Li2Zn3Al3 intermetallic [F-43m]; r²SCAN; mass per unit volume: 3.43 g/cm^3; crystal binding energy relative to isolated atoms: 2.22 eV/atom; total density of states (TDOS) at E_F: 0.35 per eV per atom
He2NiMoF6 [Fm-3m]; r²SCAN; magnetization M: 0.40 μB per atom
GaAsO3 [P21]; DD-r2SCANH with spin-orbit coupling; E_g^dir − E_g (DD-r2SCANH): 0.28 eV
potassium lithium bromide (KLi4Br5) [I-4]; r2SCAN+rVV10; ΔE_f: -1.73 eV/atom
Ba3CdTa2O9 [P-3m1]; r²SCAN; ΔE_f: -3.06 eV/atom
sodium iron chromium oxide (NaFeCrO5) [C2/c]; r²SCAN; magnetization M: 0.00 μB per atom
bismuth platinum sulfide (BiPtS) [C2/c]; HSE; computed minimum direct energy gap: 0.95 eV
cesium protactinium fluoride (Cs2PaF7) [Pmmn]; r2SCAN+rVV10; ΔE_f: -3.76 eV/atom